Computed values

When Se4V5(101) (space group I4/m, #87) (12.3 Å film) is calculated with HSE06 hybrid DFT (remark: doubtful: the cells may differ in a second way, such as a distortion that only some of them made, so their differences needn't come from the stated change), the workfunction is 3.98 eV. We ran DFT-LDA on the (110) surface of MgY2Sc (space group P4/mmm) (5.0 Å film) and found that its workfunction is 3.19 eV. We ran HSE06 hybrid DFT on Ba3In2Pd7(100) (space group C2/m, #12) (9.4 Å film) and found that its workfunction is 3.19 eV. We ran HSE06 hybrid DFT on the (11-20) surface of HfTiN (space group P3m1) (15.5 Å film) and found that its workfunction is 3.06 eV. When the (110) surface of Zr2Pt2GaSb (space group I-42d) (8.8 Å film) is calculated with TASK (remark: doubtful), the workfunction is 3.55 eV. When the (10-10) surface of Sc4RhPd2Ga (space group R-3m) (5.3 Å film) is calculated with DFT (PBEsol), the workfunction is 3.44 eV. When CaIn4Ir(001) (space group Pmma, #51) (7.4 Å film) is calculated with HSE06 hybrid DFT, the workfunction is 3.52 eV. We ran HSE06 hybrid DFT on AgMgSr(001) (space group Pnma, #62) (8.8 Å film) and found that its workfunction is 2.58 eV.